Simulation summary

a free-standing (210) film of 3 cation layers cut from antipolar orthorhombic (Pbca) HfO2, indexed on a 10.0 × 5.2 × 5.0 Å cell, bare by r2SCAN+rVV10 (remark: not checked against measurements; it may have no barrier to the lower form; only metastable) -> diagonal component of the surface stress tensor perpendicular to the 5.04 Å lattice vector (tension taken as positive) 3.14 N/m, absolute shear surface stress along the 5.04 Å lattice vector 0.07 N/m